formula; case; method; remark; H(298 K) − ΣH(free reactants, 298 K) [kJ/mol]
pre-reaction complex for the gas-phase abstraction reaction MoBr4 + H → MoBr3 + HBr; S = 3/2; PW6B95-D3(BJ)//ωB97X-D3(BJ); not checked against measurements; -36.3
intermediate in the gas-phase exchange of ligands between TiF4 and Al(CH3)2Cl to give TiClF3 and Al(CH3)2F; singlet, both breaking and forming bonds present; r2SCAN-D4//ωB97X-D3(BJ); not checked against measurements; -91.1
precursor complex in the gas-phase ligand metathesis of Pt(CH3)2(CO)2 with AlCl3 giving Pt(CH3)Cl(CO)2 and Al(CH3)Cl2; total electron spin 0; ωB97M-V//ωB97X-D3(BJ); not checked against measurements; -74.1
reactant complex for gas-phase abstraction from WF6 by SiCl3 to give WF5 and SiCl3F; doublet state; r2SCAN-D4//ωB97X-D3(BJ); "not checked against measurements; strong spin-orbit coupling is left out"; -5.4
reactant complex (RC) of the silylation RhCl(CO)2(g) + SiH2Cl2(g) → Rh(SiHCl2)(CO)2(g) + HCl(g); total electron spin 0; ωB97M-V//ωB97X-D3(BJ); not checked against measurements; -81.4
product complex of the gas-phase protolysis RuCp2 + N2H4 → Ru(NH2NH)Cp + CpH; total electron spin 0; PBE0-D3(BJ)//ωB97X-D3(BJ); not checked against measurements; 115.5
reactant complex of the gas-phase oxidative addition Mo(CH2CHCH2)Cp(CO) + H2O → MoH(CH2CHCH2)Cp(OH)(CO); total electron spin 0; PBE0-D3(BJ)//ωB97X-D3(BJ); not checked against measurements; -73.3
reactant complex of the gas-phase oxidative addition RhCp(CO) + HI → RhHCpI(CO); total electron spin 0; r2SCAN-D4//ωB97X-D3(BJ); not checked against measurements; -105.2
intermediate of the gas-phase ligand exchange MoH2Cp2 + Al(CH3)3 → MoH2(CH3)Cp + Al(CH3)2Cp; singlet, both breaking and forming bonds present; PBE0-D3(BJ)//ωB97X-D3(BJ); not checked against measurements; 157.3
the product complex of the gas-phase silylation Co(CH2CHCH2)(CO)3 + SiH2Cl2 → Co(SiHCl2)(CO)3 + CH3CHCH2; singlet; PBE0-D3(BJ)//ωB97X-D3(BJ); not checked against measurements; -88.7
the reactant complex of the gas-phase abstraction Ru(C2H5)Cp(CO)2 + NH2 → Ru(C2H4)Cp(CO)2 + NH3; doublet; PBE0-D3(BJ)//ωB97X-D3(BJ); not checked against measurements; -10.1
TiBr4·CH3CH(CH3)OH adduct preceding gas-phase protolysis to Ti(CH3CH(CH3)O)Br3 and HBr; total electron spin 0; PBE0-D3(BJ)//ωB97X-D3(BJ); not checked against measurements; -51.1
reactant complex of the gas-phase ligand exchange Al(CH3CH(CH3)O)(CH3)2 + AlCl3 → Al(CH3)2Cl + Al(CH3CH(CH3)O)Cl2; total electron spin 0; ωB97M-V//ωB97X-D3(BJ); not checked against measurements; -115.7
intermediate of the gas-phase ligand exchange Al(CH3CH(CH3)O)(CH3)2 + AlH3 → AlH(CH3CH(CH3)O)(CH3) + AlH2(CH3); singlet, both breaking and forming bonds present; ωB97M-V//ωB97X-D3(BJ); not checked against measurements; -102.2
precursor complex in the gas-phase ligand metathesis of GaF3 with SiH2Cl2 giving GaClF2 and SiH2ClF; total electron spin 0; PBE0-D3(BJ)//ωB97X-D3(BJ); not checked against measurements; -54.1
entrance-channel complex of the gas-phase ScCl3 + N2H4 → Sc(NH2NH)Cl2 + HCl protolysis; total electron spin 0; PBE0-D3(BJ)//ωB97X-D3(BJ); not checked against measurements; -157.6
encounter complex of Ru(C6H6) and SiH2Cl2 en route to the oxidative-addition product RuH(SiHCl2)(C6H6) in the gas phase; spin triplet; ωB97M-V//ωB97X-D3(BJ) (ωB97X-V for some structures); not checked against measurements; -14.1
reactant complex of the gas-phase reaction Ru(tmm)(CO)2 + C6H5OH → RuH(OC6H5)(tmm)(CO)2; "singlet; second reactant: a molecular model of a phenolic hydroxyl; surface modeled: an oxidised carbon mask, or a resist; tmm: trimethylenemethane"; PBE0-D3(BJ)//ωB97X-D3(BJ); not checked against measurements; -80.4
intermediate of the gas-phase ligand exchange ScCp2Cl + BH3 → ScHCp2 + BH2Cl; singlet, both breaking and forming bonds present; r2SCAN-D4//ωB97X-D3(BJ); not checked against measurements; -117.1
reactant complex of the gas-phase ligand exchange MoH2Cp2 + AlI3 → MoHCp2I + AlHI2; total electron spin 0; PW6B95-D3(BJ)//ωB97X-D3(BJ); not checked against measurements; -145.7
the reactant complex of the gas-phase reaction Si(CH3)3(N(CH3)2) + Si(OH)(OSiH3)3 → Si(CH3)3(OSi(OSiH3)3) + HN(CH3)2; "singlet; second reactant: a molecular model of a lone silanol; surface modeled: silica"; PBE0-D3(BJ)//ωB97X-D3(BJ); not checked against measurements; -55.3
encounter complex of Ru(C6H6) and HCl en route to the oxidative-addition product RuH(C6H6)Cl in the gas phase; spin triplet; ωB97M-V//ωB97X-D3(BJ) (ωB97X-V for some structures); not checked against measurements; -43.1
reactant complex of the gas-phase reaction Ru(chd)(CO)2 + B(OH)(OSiH3)2 → RuH(OB(OSiH3)2)(chd)(CO)2; "singlet; second reactant: a molecular model of boron's hydroxyl; surface modeled: silica; chd: 1,3-cyclohexadiene"; PW6B95-D3(BJ)//ωB97X-D3(BJ); not checked against measurements; -55.0
exit-channel complex of the gas-phase ZrF4 + AlH3 → ZrHF3 + AlH2F ligand exchange; total electron spin 0; PW6B95-D3(BJ)//ωB97X-D3(BJ); not checked against measurements; -107.4